[HISS] kotulskite (palladium monotelluride) in P6₃/mmc, Ge at the Te position, 1 out of 16: electronic DOS in a window of about ±0.4 eV centered on the Fermi energy = 0.391 states/eV per atom
[MVS] Pt₅InBi in P4/mmm, neutral Pt vacancy defect (12-fold site), 28-atom simulation cell: electronic DOS in a window of about ±0.4 eV centered on the Fermi energy = 0.354 states/eV per atom
[LDA] C15 NbCr2 in Fd-3m, Ta substituting for Cr, 1 in 16: electronic DOS in a window of about ±0.4 eV centered on the Fermi energy = 1.104 states/eV per atom
[r2SCAN] Sc2Co12P7 in P-6, neutral Sc vacancy (12-fold site), 42-atom cell (remark: doubtful: the average over energy may be far from the value at the Fermi level itself, and can even change the other way): electronic DOS in a window of about ±0.4 eV centered on the Fermi energy = 0.501 states/eV per atom, spin polarization near the Fermi level = 10.21 %
[HSE06+D3(BJ)] TaWSSe₃ in P3̄m1, Sb at the Se position (site 2 of 3), 1 out of 18: electronic DOS in a window of about ±0.4 eV centered on the Fermi energy = 0.268 states/eV per atom
[r2SCAN] TaPd14Cu in P4/mmm, neutral Cu-on-Pd antisite (site 5 of 5), 32-atom cell: electronic DOS in a window of about ±0.4 eV centered on the Fermi energy = 0.889 states/eV per atom
[r2SCAN-L] W2C in Pbcn: electronic DOS in a window of about ±0.4 eV centered on the Fermi energy = 0.491 states/eV per atom
[HSE06] MnZnGa2 in P4/mmm, Cu substituting for Zn, 1 in 8: electronic DOS in a window of about ±0.4 eV centered on the Fermi energy = 0.227 states/eV per atom, total magnetic moment per cell = 0.000 μB, maximum atom-resolved spin moment = 4.123 μB
[HSE06] Co₂ZrSi₂ in I4/mmm, Cu at the Si position, 1 out of 10: electronic DOS in a window of about ±0.4 eV centered on the Fermi energy = 0.310 states/eV per atom
[r2SCAN] TaPtTe₅ in P2₁/m, neutral interstitial Ta, 28-atom simulation cell: electronic DOS in a window of about ±0.4 eV centered on the Fermi energy = 0.309 states/eV per atom
[PBEsol] La₅In₃O in Fmmm, Fe at the In position (9-fold site), 1 out of 12: electronic DOS in a window of about ±0.4 eV centered on the Fermi energy = 1.016 states/eV per atom
[r2SCAN] CoMoP2 in P63/mmc, neutral Co vacancy, 32-atom cell: electronic DOS in a window of about ±0.4 eV centered on the Fermi energy = 0.352 states/eV per atom